Relaxed structures from a DFT study of interstitial Ga near the interface of amorphous Al2O3 on amorphous InGaZn4O7

They can include metastable forms and reference structures, such as a clean host or a free molecule. Learned potentials proposed many of the starting structures, and made any amorphous part.

A periodic cell (Al52Ga12In11O155Zn44, charge +2, net moment 1 μB), relaxed in r2SCAN:
274
Lattice="11 0 0 0 11 0 0 0 25.5228" pbc="T T T"
Al 3.589 1.343 0.019
Zn 3.522 4.365 0.066
Zn 0.53 1.329 0.211
O 5.455 3.816 0.156
O 8.55 7.744 0.177
Al 10.631 4.566 0.355
Zn 2.202 6.933 0.361
Zn 5.077 8.623 0.395
Ga 6.621 0.483 0.513
Zn 10.485 7.861 0.531
O 7.001 9.717 0.565
In 7.539 5.811 0.666
O 3.189 8.813 0.784
Zn 8.59 2.296 1.409
O 2.963 5.589 1.435
O 5.995 7.194 1.442
O 3.921 1.846 1.684
O 10.399 1.549 1.824
O 7.728 3.981 2.035
O 6.848 1.362 2.107
O 10.824 4.453 2.142
O 0.874 7.569 2.098
In 7.734 8.443 2.121
In 5.669 3.183 2.252
Zn 4.432 6.513 2.372
Zn 1.342 5.657 2.593
O 8.7 6.591 2.555
Zn 2.364 8.868 2.619
Zn 10.687 10.872 2.734
Ga 3.055 0.945 3.046
O 9.542 9.329 2.961
O 1.671 10.666 2.996
Zn 0.334 2.749 3.166
O 4.831 4.86 3.297
Zn 10.491 7.658 3.514
In 8.956 4.792 3.591
O 3.797 7.906 3.628
O 6.966 9.596 3.647
Zn 6.31 0.632 3.836
O 2.149 2.391 3.84
O 4.397 10.96 3.837
O 5.449 2.508 4.367
Zn 5.266 8.986 4.404
O 1.926 5.45 4.462
Ga 8.665 10.021 4.599
O 10.31 0.16 4.747
O 10.2 3.362 4.698
In 3.422 3.832 4.686
Zn 5.75 5.755 4.741
O 0.953 8.415 4.833
O 9.954 6.364 5.042
Zn 1.102 10.374 5.024
Zn 2.594 7.269 5.052
O 7.573 5.027 5.211
O 7.695 0.477 5.297
O 6.366 7.382 5.489
Zn 4.307 0.499 5.708
Zn 9.441 1.615 5.794
In 0.355 4.823 5.777
Ga 8.151 6.866 5.829
O 8.889 8.714 5.91
In 6.459 3.299 6.103
O 4.68 4.704 6.081
O 2.442 0.183 6.19
O 5.152 9.745 6.236
O 1.88 3.578 6.642
In 10.792 7.995 6.555
O 3.238 7.687 6.828
Zn 1.518 1.663 6.909
Zn 6.69 10.85 6.852
O 5.413 1.501 7.022
O 8.219 2.534 7.027
Zn 5.22 8.006 7.061
Zn 2.793 9.572 7.414
O 10.728 1.443 7.525
O 0.565 6.193 7.472
O 8.69 6.846 7.679
O 0.836 9.335 7.679
Zn 4.712 5.122 7.972
O 6.285 4.051 8.225
Zn 2.328 6.802 8.265
Zn 9.709 2.881 8.356
Zn 4.214 1.112 8.499
Ga 2.033 3.819 8.497
O 5.634 6.822 8.508
Zn 6.894 2.219 8.584
O 7.013 10.196 8.621
Zn 0.092 10.842 8.587
Zn 7.337 5.665 8.683
In 8.239 8.582 8.8
O 2.627 2.123 8.904
O 3.886 10.232 8.914
Zn 10.349 5.764 8.978
O 3.166 5.11 9.149
O 8.857 4.553 9.242
O 0.443 3.961 9.387
O 9.588 9.977 9.665
O 8.5 1.984 9.821
O 5.619 1.403 9.885
O 2.368 7.624 9.958
Zn 5.669 10.291 10.146
O 1.221 10.994 10.216
O 7.604 7.251 10.312
Zn 5.608 7.325 10.384
Ga 8.496 0.274 10.518
Ga 8.446 3.624 10.75
In 2.844 9.572 10.651
O 10.48 6.573 10.774
In 2.258 1.687 10.945
Zn 3.577 5.16 11.177
Ga 1.14 7.186 11.219
Zn 0.555 4.372 11.295
O 4.781 8.832 11.273
Zn 10.813 10.073 11.316
Ga 5.509 2.391 11.376
O 7.112 10.602 11.449
O 6.811 3.702 11.521
O 3.871 3.236 11.635
Zn 8.887 7.366 11.713
O 3.492 0.263 11.835
O 9.767 0.607 11.866
O 9.759 3.93 11.996
O 5.088 6.138 11.957
O 1.164 8.848 11.996
O 1.822 5.686 12.145
O 0.99 2.649 12.273
Ga 10.21 2.108 12.73
O 9.358 8.932 12.724
Zn 6.576 5.207 12.77
Zn 4.768 7.84 12.995
O 5.609 1.539 13.129
Zn 7.708 9.877 13.085
Al 4.075 0.524 13.444
O 8.129 6.289 13.441
Zn 9.778 5.282 13.526
Zn 0.031 8.728 13.618
Zn 4.24 3.334 13.7
O 8.641 2.478 13.786
O 3.002 7.538 13.909
Al 1.981 6.064 14.043
O 0.182 6.803 14.065
O 6.457 8.465 14.122
Zn 1.595 2.757 14.215
O 3.202 1.716 14.293
Ga 6.937 2.196 14.271
O 6.159 3.995 14.318
O 2.842 4.507 14.315
O 4.231 10.005 14.4
O 10.917 1.456 14.488
O 10.7 4.078 14.684
O 1.266 9.782 14.73
O 7.135 10.924 14.737
Al 7.695 7.37 14.851
Al 2.842 8.949 14.945
Al 5.78 9.826 15.319
Ga 9.67 2.623 15.397
Al 0.337 0.072 15.502
O 9.186 7.942 15.713
O 1.454 5.904 15.94
Al 10.918 6.975 15.882
Al 5.931 4.79 15.988
O 4.398 5.755 16.035
O 9.668 10.541 16.002
Al 8.054 0.216 16.221
O 7.992 1.963 16.167
O 1.757 3.267 16.246
Al 3.238 4.324 16.16
O 7.019 6.391 16.153
O 4.735 3.254 16.259
Al 0.349 4.464 16.343
O 5.366 0.221 16.645
O 3.145 8.378 16.578
O 6.296 8.91 16.746
O 10.045 5.716 16.764
O 7.346 4.196 16.939
O 0.92 0.596 16.981
O 0.367 8.355 16.961
Al 9.761 9.073 16.974
O 10.309 3.162 17.088
Al 4.873 1.813 17.248
Al 8.402 5.525 17.41
Al 1.663 2.021 17.5
Al 3.552 6.52 17.465
Al 1.91 8.671 17.84
Al 7.863 2.784 17.872
O 3.068 4.781 17.915
Al 6.398 7.534 17.889
O 7.683 10.859 17.886
O 3.296 1.532 17.988
Al 6.012 10.251 18.09
O 6.185 2.377 18.402
O 5.043 6.555 18.462
O 7.74 6.632 18.618
O 2.405 7.209 18.631
O 9.504 9.379 18.675
O 9.043 1.809 18.822
O 2.17 10.061 18.849
O 1.165 2.961 18.907
Al 10.317 3.084 19.027
O 8.908 4.345 18.953
O 5.913 8.822 19.148
Al 8.964 0.085 19.276
Al 3.282 0.352 19.321
O 5.048 0.165 19.398
Al 2.52 4.219 19.494
Al 5.643 3.126 19.886
O 1.101 5.281 20.043
Al 9.978 8.369 20.028
O 3.867 3.098 20.142
O 6.405 4.701 20.101
Al 8.158 5.531 20.14
Al 5.167 5.957 20.129
O 0.704 8.385 20.149
O 10.635 0.227 20.302
Al 1.987 6.962 20.346
O 9.438 6.799 20.439
Al 1.125 10.116 20.465
O 3.533 5.578 20.629
Al 4.978 8.651 20.643
O 7.733 10.925 20.566
O 2.385 0.391 20.848
O 10.52 3.038 20.871
Al 6.075 0.377 20.974
O 3.25 8.332 21.002
O 5.807 7.173 21.235
O 5.803 2.087 21.274
Al 0.549 4.366 21.425
O 9.334 9.076 21.512
Al 10.704 1.448 21.669
O 5.239 9.996 21.699
Al 4.096 2.636 21.929
O 8.299 5.51 22.008
O 2.166 3.736 22.056
O 1.786 6.604 22.142
Al 8.982 7.27 22.154
Al 8.41 10.471 22.2
O 0.872 10.028 22.406
O 9.2 1.139 22.517
Al 3.24 5.337 22.546
Al 2.275 0.293 22.648
O 3.872 1.133 22.84
O 4.649 4.095 22.833
Al 2.918 8.058 22.778
O 1.003 1.618 22.938
O 6.813 0.295 22.984
O 10.736 4.78 22.953
Al 5.934 7.196 23.133
O 7.607 7.862 23.052
O 4.158 6.824 23.184
O 10.394 7.479 23.244
Al 8.894 4.568 23.345
O 7.502 3.359 23.4
Al 5.02 10.529 23.43
Al 10.621 9.259 23.489
O 3.209 9.81 23.508
Al 7.862 1.643 23.554
Al 0.757 6.338 23.667
Al 1.575 3.266 23.797
O 8.967 9.91 23.847
Al 5.988 4.184 24.013
O 2.212 5.083 24.099
O 5.723 8.85 24.102
O 6.473 5.846 24.243
O 1.864 7.853 24.231
Al 7.694 8.866 24.552
O 2.958 2.736 24.763
Al 2.091 9.545 25.049
O 5.019 0.387 25.096
O 0.334 3.149 25.115
O 9.031 4.725 25.118
O 0.265 9.505 25.18
O 8.002 1.442 25.271
O 0.287 6.132 25.432
O 2.139 0.312 25.456

A periodic cell (Al52Ga12In11O155Zn44, charge +2, net moment 1 μB), relaxed in r2SCAN:
274
Lattice="11 0 0 0 11 0 0 0 25.5228" pbc="T T T"
Al 3.635 1.351 0.051
Zn 3.595 4.412 0.053
Zn 0.559 1.324 0.177
O 5.54 3.907 0.163
O 8.565 7.749 0.183
Al 10.684 4.582 0.362
Zn 2.267 6.962 0.362
Zn 10.521 7.9 0.426
Zn 5.105 8.643 0.39
Ga 6.655 0.499 0.523
O 7.015 9.729 0.597
In 7.554 5.818 0.661
O 3.223 8.838 0.79
Zn 8.628 2.308 1.411
O 3.006 5.611 1.445
O 6.022 7.207 1.45
O 3.988 1.845 1.716
O 10.432 1.551 1.814
O 7.761 3.988 2.047
O 6.89 1.364 2.131
O 0.895 7.602 2.09
In 7.754 8.454 2.137
In 5.714 3.19 2.249
O 10.852 4.466 2.155
Zn 4.467 6.53 2.388
Zn 1.365 5.689 2.565
O 8.709 6.604 2.592
Zn 2.39 8.879 2.613
Zn 10.694 10.883 2.74
O 9.553 9.343 2.991
O 1.694 10.678 3.007
Ga 3.09 0.946 3.061
Zn 0.348 2.753 3.156
O 4.862 4.858 3.292
Zn 10.494 7.652 3.479
In 8.957 4.793 3.608
O 3.827 7.924 3.646
O 6.992 9.609 3.681
O 2.167 2.394 3.832
Zn 6.332 0.639 3.864
O 4.414 10.957 3.889
O 5.482 2.51 4.37
O 1.948 5.459 4.441
Zn 5.301 8.987 4.438
Ga 8.681 10.029 4.636
O 10.193 3.35 4.698
In 3.435 3.838 4.658
Zn 5.787 5.715 4.745
O 10.319 0.166 4.769
O 0.971 8.418 4.83
Zn 1.123 10.381 4.991
O 9.95 6.375 5.055
Zn 2.613 7.273 5.051
O 7.592 4.996 5.271
O 7.707 0.478 5.367
O 6.381 7.36 5.481
In 0.372 4.815 5.725
Zn 4.304 0.438 5.764
Ga 8.167 6.871 5.835
Zn 9.438 1.611 5.857
O 8.893 8.715 5.961
In 6.44 3.24 6.128
O 4.664 4.712 6.073
O 2.425 0.147 6.217
O 5.233 9.72 6.311
In 10.815 8.005 6.537
O 1.829 3.55 6.629
O 3.271 7.671 6.836
O 5.386 1.471 7.046
Zn 1.494 1.628 6.955
Zn 6.713 10.876 6.953
O 8.2 2.513 7.136
Zn 5.238 7.937 7.053
O 0.573 6.17 7.402
Zn 2.827 9.558 7.438
O 10.685 1.39 7.556
O 8.614 6.819 7.728
O 0.896 9.211 7.774
Zn 4.622 5.122 7.963
O 6.151 3.969 8.208
Zn 2.26 6.855 8.271
Zn 4.172 1.193 8.534
Zn 9.701 2.831 8.482
Ga 1.949 3.82 8.482
Zn 7.279 5.502 8.483
O 5.712 6.789 8.545
Zn 0.092 10.763 8.558
Zn 6.902 2.224 8.684
Zn 10.274 5.685 8.814
O 7.111 10.35 8.812
O 2.509 2.094 8.851
In 8.173 8.537 8.88
O 3.876 10.291 8.931
O 3.072 5.12 9.104
O 8.746 4.558 9.298
O 0.344 3.904 9.384
O 9.583 9.914 9.624
O 5.581 1.434 9.95
O 8.491 2.04 10.006
O 2.595 7.622 9.979
Zn 5.612 10.382 10.149
O 1.123 10.951 10.21
O 10.645 6.788 10.347
Ga 8.53 0.234 10.438
Zn 5.498 7.331 10.382
O 7.509 7.674 10.707
In 2.814 9.624 10.661
In 2.014 1.72 10.909
Ga 8.328 3.724 10.909
Ga 1.238 7.196 11.122
Zn 3.468 5.133 11.193
Ga 5.272 2.556 11.342
Zn 0.331 4.454 11.307
O 4.835 8.953 11.286
Zn 10.744 9.836 11.302
O 3.579 3.208 11.45
O 6.594 3.855 11.462
Zn 9.107 6.865 11.545
O 7.175 10.677 11.64
O 3.245 0.309 11.86
O 9.75 0.393 11.884
O 9.486 4.759 11.923
O 4.959 6.175 11.923
O 1.22 8.789 12.014
O 1.729 5.692 12.129
O 0.661 2.731 12.221
Zn 7.545 8.864 12.429
O 9.48 8.575 12.538
Zn 6.466 5.332 12.81
Ga 10.177 1.783 12.935
O 5.464 1.521 12.996
Zn 4.697 7.873 12.979
Ga 7.192 0.806 13.106
O 8.341 2.248 13.228
Al 3.953 0.506 13.408
O 7.961 6.364 13.587
Zn 9.701 5.544 13.749
Zn 0.026 8.601 13.663
O 2.998 7.554 13.871
Al 2.07 6.04 14.027
O 6.37 8.431 14.043
Zn 1.637 2.678 14.107
Zn 4.513 3.143 14.211
O 2.811 4.384 14.234
O 0.24 6.664 14.24
O 4.207 9.997 14.341
O 0.111 1.381 14.417
O 3.215 1.664 14.41
O 6.372 4.154 14.434
O 7.188 10.785 14.636
O 9.793 3.896 14.737
Ga 8.021 3.298 14.837
O 1.222 9.698 14.763
Al 2.828 8.943 14.946
Al 7.569 7.414 15
Al 5.768 9.832 15.264
Al 0.337 0.06 15.516
O 9.09 7.835 15.846
O 1.847 6.024 15.949
O 7.885 1.916 16.033
O 4.327 5.737 15.983
O 9.696 10.455 15.961
Al 8.114 0.215 16.102
Al 2.973 4.46 16.125
Al 5.892 4.888 16.092
Al 0.243 6.775 16.087
O 1.435 3.307 16.19
O 4.67 3.308 16.198
Al 10.732 3.879 16.244
O 6.758 6.476 16.219
O 5.36 0.21 16.58
O 3.19 8.457 16.584
O 6.44 8.962 16.662
O 10.241 5.528 16.807
O 7.559 4.232 16.859
O 0.945 0.574 16.996
O 0.39 8.278 17.04
Al 9.762 8.996 16.981
Al 4.9 1.838 17.163
O 9.904 2.93 17.382
Al 3.513 6.505 17.412
Al 1.632 2.035 17.5
Al 8.652 5.421 17.65
Al 8.021 2.61 17.713
Al 6.416 7.494 17.791
O 7.737 10.987 17.824
O 3.31 1.592 17.926
O 3.048 4.734 17.907
Al 1.96 8.709 17.861
Al 6.075 10.283 18.015
O 6.22 2.466 18.255
O 5.044 6.521 18.407
O 7.776 6.628 18.583
O 2.433 7.221 18.623
O 9.514 9.429 18.685
O 1.133 2.942 18.927
O 2.25 10.099 18.855
O 5.887 8.83 19.038
O 8.824 1.892 19.194
Al 10.248 3.073 19.196
O 9.109 4.543 19.178
Al 8.959 0.125 19.305
O 5.117 0.216 19.339
Al 3.345 0.426 19.281
Al 2.517 4.19 19.481
Al 5.738 3.136 19.8
O 3.939 3.112 20.116
O 6.45 4.731 20.102
O 1.14 5.289 20.075
Al 5.188 5.967 20.085
O 0.756 8.426 20.137
Al 10.028 8.503 20.085
Al 8.153 5.644 20.223
O 10.696 0.258 20.288
Al 2.032 6.966 20.341
Al 1.21 10.162 20.445
O 9.346 6.995 20.484
O 3.568 5.596 20.63
Al 5.014 8.674 20.582
O 7.751 10.778 20.59
O 2.46 0.459 20.823
Al 6.121 0.376 20.922
O 10.588 3.031 20.993
O 3.293 8.351 20.985
O 5.899 2.098 21.204
O 5.859 7.198 21.179
Al 0.611 4.38 21.464
Al 10.764 1.42 21.716
O 9.548 9.192 21.663
O 5.271 10.012 21.666
Al 4.213 2.654 21.886
O 2.224 3.753 22.075
O 8.372 5.574 22.068
O 1.831 6.636 22.148
Al 9.043 7.316 22.216
Al 8.41 10.469 22.257
O 0.966 10.078 22.378
O 9.236 1.124 22.535
Al 3.3 5.354 22.529
Al 2.361 0.328 22.62
O 3.961 1.165 22.817
O 4.721 4.111 22.821
Al 2.969 8.085 22.762
O 6.836 0.326 22.994
O 1.076 1.618 22.987
O 10.802 4.826 22.986
O 7.636 7.975 23
Al 5.98 7.245 23.089
O 4.216 6.852 23.155
O 10.443 7.504 23.308
O 7.567 3.391 23.398
Al 8.972 4.586 23.362
Al 10.631 9.322 23.4
Al 5.07 10.569 23.409
O 3.265 9.848 23.506
Al 7.899 1.668 23.554
Al 0.824 6.362 23.68
Al 1.662 3.274 23.813
O 8.977 9.952 23.922
Al 6.055 4.235 23.994
O 2.293 5.106 24.107
O 5.762 8.879 24.106
O 6.536 5.904 24.209
O 1.937 7.874 24.236
Al 7.709 8.894 24.574
O 3.04 2.755 24.793
Al 2.132 9.575 25.031
O 5.06 0.408 25.102
O 0.404 3.169 25.127
O 9.079 4.739 25.141
O 0.307 9.552 25.114
O 8.016 1.479 25.278
O 0.352 6.147 25.449
O 2.192 0.325 25.512

A periodic cell (Al52Ga12In11O155Zn44, charge +3), relaxed in r2SCAN:
274
Lattice="11 0 0 0 11 0 0 0 25.5228" pbc="T T T"
O 2.198 0.318 0.019
Zn 3.603 4.405 0.047
Al 3.638 1.349 0.05
Zn 0.561 1.318 0.164
O 5.554 3.919 0.165
O 8.564 7.735 0.193
Zn 2.299 6.936 0.325
Al 10.687 4.582 0.363
Zn 10.53 7.898 0.408
Zn 5.109 8.648 0.384
Ga 6.666 0.499 0.516
In 7.54 5.812 0.637
O 7.019 9.727 0.598
O 3.227 8.822 0.787
Zn 8.631 2.323 1.396
O 3.007 5.602 1.447
O 6.029 7.2 1.45
O 3.985 1.861 1.716
O 10.433 1.565 1.816
O 6.894 1.371 2.126
O 7.766 4.005 2.051
O 0.882 7.607 2.094
In 7.752 8.453 2.132
In 5.72 3.193 2.239
O 10.844 4.475 2.162
Zn 4.465 6.533 2.374
Zn 1.358 5.707 2.548
Zn 2.373 8.879 2.592
O 8.732 6.636 2.653
Zn 10.681 10.893 2.729
Ga 3.074 0.95 3.042
O 9.539 9.363 2.988
O 1.68 10.68 3.009
Zn 0.345 2.764 3.151
O 4.873 4.867 3.289
Zn 10.468 7.654 3.463
In 8.956 4.8 3.616
O 3.811 7.919 3.634
O 6.972 9.599 3.678
Zn 6.315 0.634 3.844
O 2.163 2.4 3.834
O 4.397 10.967 3.874
O 5.477 2.516 4.36
O 1.945 5.456 4.432
Zn 5.278 8.982 4.416
In 3.443 3.844 4.622
Ga 8.665 10.029 4.624
O 10.196 3.363 4.706
O 10.302 0.173 4.772
Zn 5.783 5.717 4.753
O 0.953 8.411 4.824
Zn 2.603 7.279 5.038
Zn 1.1 10.374 4.98
O 9.952 6.361 5.095
O 7.588 4.995 5.283
O 7.683 0.471 5.358
O 6.372 7.355 5.503
Zn 4.266 0.434 5.746
In 0.38 4.819 5.72
Ga 8.157 6.875 5.841
Zn 9.421 1.593 5.867
O 8.89 8.706 5.936
In 6.423 3.227 6.124
O 4.648 4.7 6.067
O 2.393 0.141 6.216
O 5.159 9.702 6.274
In 10.802 7.985 6.526
O 1.795 3.549 6.644
O 3.24 7.659 6.834
Zn 6.663 10.834 6.908
O 5.36 1.459 7.029
Zn 1.479 1.626 6.953
O 8.188 2.502 7.135
Zn 5.213 7.942 7.061
O 0.559 6.154 7.411
Zn 2.792 9.547 7.434
O 10.671 1.398 7.561
O 8.611 6.842 7.741
O 0.85 9.207 7.767
Zn 4.616 5.108 7.958
O 6.15 3.96 8.196
Zn 2.252 6.836 8.272
Zn 4.159 1.175 8.53
Zn 9.693 2.83 8.487
Ga 1.941 3.808 8.492
Zn 7.273 5.501 8.47
O 5.702 6.779 8.537
Zn 0.075 10.767 8.557
Zn 6.901 2.206 8.672
O 7.004 10.208 8.709
O 2.495 2.08 8.848
Zn 10.274 5.69 8.842
In 8.177 8.532 8.914
O 3.845 10.28 8.92
O 3.067 5.11 9.096
O 8.742 4.554 9.28
O 0.338 3.907 9.395
O 9.54 9.966 9.632
O 5.592 1.412 9.929
O 8.496 2.049 10.015
O 2.58 7.614 9.972
Zn 5.622 10.358 10.119
O 1.113 10.939 10.201
O 10.615 6.844 10.336
Zn 5.496 7.321 10.377
Ga 8.598 0.286 10.543
O 7.504 7.662 10.716
In 2.816 9.612 10.663
In 2.003 1.703 10.914
Ga 8.321 3.738 10.904
Ga 1.223 7.194 11.119
Zn 3.467 5.121 11.2
Ga 5.272 2.539 11.324
Zn 0.339 4.434 11.324
O 4.843 8.95 11.276
Zn 10.755 9.829 11.306
O 3.578 3.192 11.411
O 6.585 3.853 11.443
Zn 9.101 6.87 11.579
O 7.195 10.696 11.637
O 3.238 0.3 11.857
O 9.815 0.411 11.939
O 9.491 4.76 11.909
O 4.956 6.169 11.915
O 1.226 8.783 12.016
O 1.721 5.684 12.11
O 0.671 2.725 12.233
Zn 7.539 8.873 12.434
O 9.479 8.601 12.528
Zn 6.458 5.326 12.809
O 5.458 1.517 12.977
Ga 10.178 1.821 12.995
Zn 4.697 7.868 12.979
Ga 7.181 0.816 13.124
O 8.333 2.256 13.229
Al 3.952 0.495 13.404
O 7.969 6.364 13.568
Zn 0.019 8.608 13.669
Zn 9.702 5.53 13.755
O 2.995 7.547 13.858
Al 2.066 6.035 14.023
O 6.373 8.423 14.033
Zn 1.656 2.672 14.123
Zn 4.519 3.139 14.22
O 2.82 4.38 14.22
O 0.233 6.666 14.215
O 4.21 9.985 14.333
O 3.231 1.657 14.412
O 6.369 4.154 14.425
O 0.126 1.393 14.453
O 7.187 10.776 14.632
O 9.805 3.871 14.718
O 1.225 9.698 14.759
Ga 8.016 3.306 14.861
Al 2.828 8.933 14.942
Al 7.575 7.409 14.995
Al 5.767 9.826 15.268
Al 0.342 0.053 15.531
O 9.109 7.822 15.83
O 1.826 6.007 15.922
O 7.887 1.901 16.028
O 4.321 5.741 15.976
O 9.697 10.443 15.957
Al 8.115 0.2 16.103
Al 2.967 4.467 16.122
Al 5.885 4.888 16.09
Al 0.228 6.773 16.07
O 1.447 3.297 16.189
O 4.681 3.309 16.201
Al 10.742 3.865 16.236
O 6.759 6.47 16.208
O 5.365 0.203 16.578
O 3.193 8.444 16.578
O 6.463 8.957 16.654
O 7.572 4.22 16.834
O 10.238 5.513 16.785
O 0.949 0.561 17.012
O 0.395 8.268 17.033
Al 9.767 8.985 16.981
Al 4.909 1.835 17.164
O 9.909 2.921 17.375
Al 3.53 6.503 17.421
Al 1.64 2.025 17.503
Al 8.661 5.405 17.644
Al 8.03 2.593 17.712
Al 6.428 7.488 17.788
O 7.742 10.985 17.826
O 3.319 1.587 17.924
O 3.048 4.739 17.901
Al 1.965 8.701 17.858
Al 6.082 10.278 18.016
O 6.23 2.466 18.253
O 5.062 6.506 18.402
O 7.789 6.618 18.57
O 2.446 7.218 18.623
O 9.517 9.421 18.682
O 1.139 2.94 18.923
O 2.262 10.089 18.854
O 5.886 8.821 19.029
O 8.834 1.884 19.194
Al 10.256 3.064 19.193
O 9.115 4.533 19.172
Al 8.968 0.118 19.308
O 5.125 0.212 19.337
Al 3.352 0.419 19.278
Al 2.522 4.189 19.475
Al 5.746 3.134 19.8
O 3.945 3.115 20.112
O 6.46 4.729 20.104
O 1.146 5.285 20.075
Al 5.196 5.963 20.087
O 0.76 8.419 20.132
Al 10.033 8.498 20.084
Al 8.162 5.636 20.219
O 10.702 0.248 20.287
Al 2.036 6.963 20.34
Al 1.219 10.154 20.441
O 9.347 6.991 20.482
O 3.574 5.596 20.63
Al 5.015 8.674 20.579
O 7.756 10.771 20.591
O 2.465 0.459 20.819
Al 6.127 0.373 20.919
O 10.596 3.024 20.992
O 3.294 8.352 20.985
O 5.901 2.095 21.204
O 5.861 7.199 21.178
Al 0.618 4.373 21.462
Al 10.769 1.412 21.714
O 9.556 9.185 21.666
O 5.275 10.011 21.665
Al 4.213 2.652 21.882
O 2.231 3.749 22.079
O 8.383 5.566 22.067
O 1.833 6.632 22.148
Al 9.046 7.31 22.214
Al 8.413 10.462 22.258
O 0.975 10.069 22.375
O 9.243 1.116 22.535
Al 3.305 5.355 22.526
Al 2.367 0.324 22.614
O 3.965 1.163 22.819
O 4.723 4.109 22.82
Al 2.969 8.088 22.758
O 6.841 0.323 22.999
O 1.079 1.61 22.994
O 10.812 4.816 22.99
O 7.64 7.968 23.001
Al 5.98 7.247 23.083
O 4.217 6.855 23.158
O 10.442 7.498 23.315
O 7.573 3.387 23.398
Al 8.982 4.578 23.359
Al 10.635 9.318 23.393
Al 5.074 10.572 23.407
Al 7.906 1.664 23.549
O 3.269 9.85 23.512
Al 0.824 6.358 23.674
Al 1.664 3.271 23.812
O 8.981 9.945 23.925
Al 6.061 4.232 23.982
O 2.302 5.109 24.112
O 5.769 8.879 24.106
O 6.535 5.902 24.201
O 1.933 7.877 24.232
Al 7.713 8.886 24.572
O 3.044 2.751 24.791
Al 2.136 9.573 25.032
O 5.065 0.407 25.108
O 0.411 3.167 25.135
O 9.081 4.735 25.143
O 0.31 9.556 25.113
O 8.026 1.479 25.277
O 0.361 6.143 25.452
